First-principles data

Li<sub>6</sub>AlSi<sub>2</sub> [P-6m2, hexagonal] by r²SCAN -> volume per atom 14.9 Å³/atom
MoO<sub>3</sub>·H<sub>2</sub>O [P2<sub>1</sub>, monoclinic] by r2SCAN+D4 -> volume per atom 10.1 Å³/atom